Compound	Space group	Theory	Result
ThZn₂	#191	DFT (r2SCAN)	states at the Fermi level 1.08 per eV per atom
Li2MnCrSe4	P2/m	DFT (r2SCAN)	magnetic moment 0.88 μB per atom
ScTiAl₄	#216	DFT (r2SCAN)	volume 17.0 Å³ per atom
Y₃IrPt₂Zn₃	#189	DFT (r2SCAN)	interband ε2 (3 eV) 13; interband ε2 (5 eV) 6.7
Sr₃SbAs	#14	r²SCAN+rVV10	calculated least direct gap 0.93 eV; calculated band gap with spin-orbit coupling 0.91 eV
BaTbAgTe₃	#63	r²SCAN+rVV10 shifted to the HSE06 gap	refractive index at 589 nm (along a) 3.21; refractive index at 589 nm (along b) 3.20; refractive index at 589 nm (along c) 3.22
KHSO5·H2O	C2/c	r²SCAN+rVV10	formation energy -1.29 eV per atom
Ba₅SnBi₂	#62	r²SCAN+rVV10 shifted to the HSE06 gap	refractive index at 589 nm (along a) 3.45; refractive index at 589 nm (along b) 3.23; refractive index at 589 nm (along c) 2.83
LiSrIrF6	P312	r²SCAN shifted to the HSE06 gap+SOC	refractive index at long wavelengths 1.53; electronic permittivity 2.34; refractive index at 589 nm 1.54; birefringence at long wavelengths 0.004; birefringence at 589 nm 0.004; Abbe number 75
Rb₂KMn₂F₇	#139	hybrid DFT (HSE06)	calculated least direct gap 5.06 eV
Ca2Ag2Zn	P4/mbm	DFT (r2SCAN)	elastic constant (C11) 38.0 GPa; elastic constant (C12) 38.9 GPa; elastic constant (C13) 39.4 GPa; elastic constant (C33) 56.7 GPa; elastic constant (C44) 21.7 GPa; elastic constant (C66) 20.1 GPa
RbNa₂In₃I₆	#12	r²SCAN+rVV10	nearest neighbours (Na–I) 3.14 Å; nearest neighbours (In–I) 3.25 Å; nearest neighbours (Rb–I) 3.51 Å
Bi₈S₉	#166	hybrid DFT (HSE06)	calculated band gap with spin-orbit coupling 0.00 eV
Mg₈Pd₂Si	#12	DFT (r2SCAN)	unscreened plasma energy of free electrons 5.14 eV; least unscreened plasma energy over polarisations 4.53 eV; lowest plasmon 12.33 eV; plasmonic quality −ε1/ε2 at 633 nm 0.55; sunlight absorbed by an opaque piece 29 %; daylight through a 10 nm film 20 %
Sr4MnFe3O12	Im-3m	hybrid DFT (HSE06)	sizes of the largest moments within atomic spheres (Fe) 3.51 μB; sizes of the largest moments within atomic spheres (Mn) 2.90 μB
Al₂V₂O₇	#15	r²SCAN+U	mean Bader charge (Al) 2.58 e; mean Bader charge (V) 2.18 e; mean Bader charge (O) -1.36 e